DFT results

Task: estimate the PBEsol, with HSE06's band energies result for NaPrO$_{2}$ in #141.
Answer: acoustic-mode share of the resistance to electron transport, to the nearest 5 percent 0.00 %, electron transport relaxation time τ$_{e}$ 21 fs, electron mobility μ$_{e}$ along the most favorable axis, from full electron–phonon matrix elements 88 cm2/V·s, thermopower magnitude at an electron density of 10¹⁸ cm⁻³ from the same model 330 μV K⁻¹, electron density-of-states effective mass (HSE06) 0.41 m₀ and μ$_{e}$ ⊥ c (tetragonal, trigonal or hexagonal) 88 cm2/V·s

Q: What does PBEsol, with HSE06's band energies give for ZnAlAsS in #160?
A: The acoustic-mode share of the resistance to electron transport, to the nearest 5 percent is 5 %, the electron transport relaxation time τ$_{e}$ is 71 fs, the electron mobility μ$_{e}$ along the most favorable axis, from full electron–phonon matrix elements is 650 cm2/V·s, the thermopower magnitude at an electron density of 10¹⁸ cm⁻³ from the same model is 240 μV K⁻¹, the electron density-of-states effective mass (HSE06) is 0.20 m₀ and the μ$_{e}$ ⊥ c (tetragonal, trigonal or hexagonal) is 560 cm2/V·s.

Q: What does PBEsol, with HSE06's band energies give for MgCdZn2S4 in I-4 (carriers: electrons)?
A: The acoustic-mode share of the resistance to electron transport, to the nearest 5 percent is 0.00 % and the electron density-of-states effective mass (HSE06) is 0.22 m₀.

Task: estimate the PBEsol, with HSE06's band energies result for LiBeP in #129.
Answer: acoustic-mode share of the resistance to electron transport, to the nearest 5 percent 5 %, electron transport relaxation time τ$_{e}$ 51 fs, electron mobility μ$_{e}$ along the most favorable axis, from full electron–phonon matrix elements 370 cm2/V·s, thermopower magnitude at an electron density of 10¹⁸ cm⁻³ from the same model 330 μV K⁻¹, electron density-of-states effective mass (HSE06) 0.42 m₀ and μ$_{e}$ ⊥ c (tetragonal, trigonal or hexagonal) 370 cm2/V·s

Q: What does PBEsol, with HSE06's band energies give for ErAlO3 in Pnma?
A: The acoustic-mode share of the resistance to electron transport, to the nearest 5 percent is 5 %, the electron transport relaxation time τ$_{e}$ is 10 fs, the electron mobility μ$_{e}$ along the most favorable axis, from full electron–phonon matrix elements is 13 cm2/V·s, the thermopower magnitude at an electron density of 10¹⁸ cm⁻³ from the same model is 550 μV K⁻¹, the electron density-of-states effective mass (HSE06) is 2.39 m₀ and the μ(m*$_{DOS}$/m$_{0}$)^(3/2) for electrons is 39 cm2/V·s.

Q: What does PBEsol, with HSE06's band energies give for PrInO$_{3}$ perovskite?
A: The acoustic-mode share of the resistance to electron transport, to the nearest 5 percent is 0.00 %, the electron transport relaxation time τ$_{e}$ is 21 fs, the electron mobility μ$_{e}$ along the most favorable axis, from full electron–phonon matrix elements is 110 cm2/V·s, the thermopower magnitude at an electron density of 10¹⁸ cm⁻³ from the same model is 320 μV K⁻¹, the electron density-of-states effective mass (HSE06) is 0.39 m₀ and the μ(m*$_{DOS}$/m$_{0}$)^(3/2) for electrons is 23 cm2/V·s.

Task: estimate the PBEsol, with HSE06's band energies result for GaSnO3 in P-31m.
Answer: acoustic-mode share of the resistance to electron transport, to the nearest 5 percent 5 %, electron transport relaxation time τ$_{e}$ 32 fs, electron mobility μ$_{e}$ along the most favorable axis, from full electron–phonon matrix elements 210 cm2/V·s, thermopower magnitude at an electron density of 10¹⁸ cm⁻³ from the same model 280 μV K⁻¹, electron density-of-states effective mass (HSE06) 0.27 m₀ and μ$_{e}$ ⊥ c (tetragonal, trigonal or hexagonal) 210 cm2/V·s

Task: estimate the PBEsol, with HSE06's band energies result for Cd$_{3}$BeS$_{4}$ in #121.
Answer: acoustic-mode share of the resistance to electron transport, to the nearest 5 percent 0.00 %, electron transport relaxation time τ$_{e}$ 40 fs, electron mobility μ$_{e}$ along the most favorable axis, from full electron–phonon matrix elements 320 cm2/V·s, thermopower magnitude at an electron density of 10¹⁸ cm⁻³ from the same model 260 μV K⁻¹, electron density-of-states effective mass (HSE06) 0.21 m₀ and μ$_{e}$ ⊥ c (tetragonal, trigonal or hexagonal) 320 cm2/V·s

Task: estimate the PBEsol, with HSE06's band energies result for Zn$_{2}$GeSe$_{4}$ in #121.
Answer: acoustic-mode share of the resistance to electron transport, to the nearest 5 percent 0.00 %, electron transport relaxation time τ$_{e}$ 48 fs, electron mobility μ$_{e}$ along the most favorable axis, from full electron–phonon matrix elements 410 cm2/V·s, thermopower magnitude at an electron density of 10¹⁸ cm⁻³ from the same model 270 μV K⁻¹, electron density-of-states effective mass (HSE06) 0.21 m₀ and relative contribution of acoustic modes to the resistivity of holes, to the nearest 5% 5 %

Task: estimate the PBEsol, with HSE06's band energies result for KNdO$_{2}$ in #166.
Answer: acoustic-mode share of the resistance to electron transport, to the nearest 5 percent 5 %, electron transport relaxation time τ$_{e}$ 14 fs, electron mobility μ$_{e}$ along the most favorable axis, from full electron–phonon matrix elements 37 cm2/V·s, thermopower magnitude at an electron density of 10¹⁸ cm⁻³ from the same model 490 μV K⁻¹, electron density-of-states effective mass (HSE06) 1.52 m₀ and μ$_{e}$ ⊥ c (tetragonal, trigonal or hexagonal) 37 cm2/V·s